DFT results

Compound	Space group	Theory	Remark	Result
Mg5Cd3C4	P-43m	evGW0@r2SCAN	-	calculated band gap 0.57 eV
Ti3Co2Ga	P4/mmm	GGA-PBEsol	-	elastic constant C33 238.5 GPa; elastic constant C44 58.58 GPa; Poisson's ratio (Hill average) 0.356; longitudinal speed of sound in a polycrystal 5.814 km/s; transverse speed of sound in a polycrystal 2.751 km/s; elastic Debye temperature 386.8 K
CaIn2Ge2	C2/m	r²SCAN	-	volume 25.1 Å³/atom
Ti2VAg	P42/mmc	HSE06	-	density of states within about 0.2 eV of the Fermi level 0.630 states/eV per atom
B2NP	I-42d	r²SCAN	without LO-TO splitting	highest zone-center phonon frequency 930 cm-1
ZrSn3S4Se4	P3m1	r2SCAN+D3(BJ)	-	lowest optical phonon at the zone centre (negative if imaginary) 55.58 cm⁻¹
CsRbZnS	F-43m	revM11	-	calculated band gap 7.03 eV
Al2B	P-3m1	WC	-	calculated band gap 0.00 eV